Simulation summary

G0W0+BSE gives rhombohedral Cs3TlF4 in R3m (+2% (0001) biaxial strain) a binding energy E_bind of the lowest momentum-direct exciton of 1.643 eV, a lowest bright exciton energy of 5.678 eV and a 589 nm refractive index with excitonic contributions included of 1.653.
HSE06+BSE gives NaGeCl3 in R3c a binding energy E_bind of the lowest momentum-direct exciton of 1.095 eV, a lowest bright exciton energy of 3.724 eV and a 589 nm refractive index with excitonic contributions included of 1.941.